DFT results

Crystal & Space group & Functional & Result \\
\hline
orthorhombic PtAu2Zn2 & Cmmm & r²SCAN & DOS at EF 0.21 per eV per atom \\
rhombohedral PaHSeBr & R3m & r2SCAN+rVV10 & ΔHf -1.3 eV/atom \\
orthorhombic ZrZn4 & Imma & r²SCAN & ΔHf -0.2 eV/atom \\
cubic SrPt4Ge12 & Im-3 & r²SCAN & unscreened free-electron (Drude) plasma energy 3.51 eV; lowest volume plasmon energy Ep 17.54 eV; plasmonic figure of merit −ε′/ε″ at 633 nm 0.08; opaque-surface solar absorptance α_sol 37 %; daylight transmittance of a 10 nm film 31 %; average interband ε₂ between 800 and 2500 nm 56 \\